1. AcBiTe [P4/nmm, #129]: rev-vdW-DF2 density 8.92 g/cm³, energy above competing phases -82 meV/atom, states at Fermi level 0.19 per eV per atom
2. dolomite-type BaSn(BO$_{3}$)$_{2}$: r2SCAN meta-GGA bulk modulus 108 GPa, shear modulus 43 GPa, Young's modulus 114 GPa
3. Y2Tl3O2 [I4/mmm]: r²SCAN+rVV10 density 9.20 g/cm³, energy above competing phases 5 meV/atom, cohesive energy 5.05 eV/atom, states at Fermi level 0.27 per eV per atom
4. olivine-type Ca$_{2}$GeS$_{4}$: HSE06 hybrid DFT calculated least direct gap 3.74 eV
5. RbZr3C2O2 [R-3m]: r2SCAN meta-GGA resistivity at 300 K 21.9 μΩ cm
6. KLi2NbS4 [I-42m]: HSE06 hybrid DFT calculated band gap 3.03 eV
7. Cs$_{4}$GeBr$_{6}$ [R-3c, #167], spin polarization neglected: r²SCAN+rVV10 volume 40.2 Å³/atom
8. Bi2SiO5 [Aem2]: HSE06 hybrid DFT calculated least direct gap 3.70 eV